DFT results

IrY$_2$Si$_2$ (P4/mbm) by DFT (LDA) -> heat of formation -1.0 eV atom⁻¹
Zn$_3$Cd$_2$MgSe$_6$ (Cm) by r2SCAN+D3(BJ)-ATM -> heat of formation -0.9 eV atom⁻¹
AuGa4AlSb6 (P3m1) by PET-OMAD-S (machine-learned potential) -> heat of formation -0.1 eV atom⁻¹
Al$_2$InNP$_2$ (Cm) by SevenNet-0 (machine-learned potential) -> heat of formation -0.5 eV atom⁻¹
YTiGe (P4/nmm) by DFT-PBEsol -> heat of formation -0.8 eV atom⁻¹
Pt$_2$NiSe$_6$ (R-3) by HSE06+D3(BJ) -> heat of formation -0.4 eV atom⁻¹
Al$_4$Ag$_3$Zn$_5$ (Cm) by DFT-PBEsol -> heat of formation 0.0 eV atom⁻¹
PbSnTl$_2$Se$_3$ (Cm) by DFT-PBEsol -> heat of formation -0.4 eV atom⁻¹
ordered SrMgAg$_2$Al$_{1.5}$In$_{0.5}$ (Cm) by AM05 (remark: doubtful: it includes the strain energy of another functional's geometry) -> heat of formation -0.2 eV atom⁻¹
SrGaBS4 (P4/nbm) by MACE-MPA-0 (machine-learned potential) -> heat of formation -1.0 eV atom⁻¹
CuMgTe$_2$ (Amm2) by DFT-r2SCAN -> heat of formation -0.4 eV atom⁻¹
RuNiIr (I4mm) by DFT-HSE06 (remark: doubtful: it includes the strain energy of another functional's geometry) -> heat of formation 0.1 eV atom⁻¹